Calculated properties

SiGe (Imm2) by Tersoff (force field) => bulk modulus 86 GPa
orthorhombic Ni₂PtPd (Pmm2) by SevenNet-0 (machine-learned potential) => bulk modulus 211 GPa
hexagonal Rh₅La (P6/mmm) by PET-OMat-S (machine-learned potential) => bulk modulus 160 GPa
Zr7As4O8 (P-1) by SevenNet-l3i5 (machine-learned potential) (remark: doubtful: it relaxed to a cell whose proportions differ from the given one's by over 8%) => bulk modulus 90 GPa
hexagonal TiCo₄Ge (P6̄m2) by MACE-MPA-0 (machine-learned potential) => bulk modulus 199 GPa
Heusler Co₂NiGe (Fm3̄m) by MACE-MPA-0 (machine-learned potential) => bulk modulus 225 GPa
hexagonal B₄N₃P (P6̄m2) by GFN1-xTB (tight binding) (remark: doubtful: it relaxed to a cell whose proportions differ from the given one's by over 8%) => bulk modulus 119 GPa
hexagonal Sn₃Ti₃N₈ (P6̄) by DFT (PBE) => bulk modulus 123 GPa
cubic AlCa₃ (Fm3̄m) by PET-MAD-S 1.6 (machine-learned potential) => bulk modulus 29 GPa
delta-SnAu (P6₃/mmc) by DFT (PBE) => bulk modulus 74 GPa
orthorhombic Hg₃Sb (Pmmm) by PET-OMat-S (machine-learned potential) => bulk modulus 31 GPa
Sr2HfZrO6 (Pmm2) by MACE-MPA-0 (machine-learned potential) => bulk modulus 142 GPa